First-principles data

Compound  Symmetry  System  Method  Remark  Result
WTi3Mo2C6  C2/m  (110) surface, 8.6 Å thick layer  DFT (PBEsol)  -  surface energy 2.53 J/m²
CoNiCu2  R3m  (11-20) surface, 5.0 Å thick layer  HISS  doubtful: it includes the strain energy of another functional's geometry  surface energy 1.52 J/m²
Sc4Rh2AuCu  R-3m  Ni substituting for Cu, 1 in 4  r²SCAN+rVV10  -  density of states within about 0.4 eV of the Fermi level 0.570 states/eV per atom
SrMgPdSi2  I-4m2  -  HSE06 hybrid DFT  -  density of states within about 0.4 eV of the Fermi level 0.273 states/eV per atom